Computed values

Task: estimate the r2SCAN-L result for AsCNbTi (P6_3mc).
Answer: DOS near E_F (about ±0.2 eV) 0.246 states/eV per atom

Task: estimate the DFT-PBEsol result for In3GaAsSb3 (Pm).
Answer: atomic volume 31.5 Å³/atom

Q: What does hybrid DFT (HSE06) give for ScAg5Si (P4/mmm)?
A: The calculated band-gap energy is 0.00 eV.

Task: estimate the MACE-MPA-0 (machine-learned potential) result for Cd3MgSeTe3 (Amm2).
Answer: Hill shear modulus 12.52 GPa, VRH Young's modulus 33.57 GPa, Poisson's ratio (Hill) 0.341, isotropic aggregate V_P 3.233 km s⁻¹, polycrystalline shear wave velocity 1.589 km s⁻¹ and θ_D from elastic constants 163.3 K

Task: estimate the hybrid DFT (HSE06) result for CaMg3H4N4 (P2).
Answer: calculated minimum direct band gap 3.572 eV

Q: What does DFT (r2SCAN) give for AuGaS2 (I-42d) (remark: without LO-TO splitting)?
A: The ω_max(Γ) is 354 cm^-1.

Q: What does OFR2 give for SrPtBi2 (Cmmm)?
A: The DOS near E_F (about ±0.2 eV) is 0.200 states/eV per atom.

Q: What does DFT-PBEsol give for Ga5P4Sb (Imm2)?
A: The orientationally averaged effective hole mass (harmonic average) is 0.273 m0, the Hill shear modulus is 47.34 GPa, the VRH Young's modulus is 117.6 GPa, the Poisson's ratio (Hill) is 0.242 and the Vickers hardness predicted by an empirical model is 7.148 GPa.